| crystal | symmetry | case | functional | remark | Ω_rel for q = +2 with EF at the valence-band maximum [Å3] | relaxation volume for q = +2, EF at the CBM [Å3] | change in formation energy per unit tensile biaxial strain in the (001) plane for charge state +2 with the Fermi level at the valence band maximum [meV/%] | ∂E_form/∂ε for [100] uniaxial loading with free lateral relaxation, tensile strain positive, charge +2, Fermi energy at the VBM [meV/%] |
|---|---|---|---|---|---|---|---|---|
| monoclinic InGaZnO4 | P2/m | W–Zn defect pair (W_In–Zn_Ga), ordered cation sublattice, most stable configuration taken separately for each charge state | DD-r2SCAN | not checked against measurements | 8.5 | 15.8 | 147 | -7 |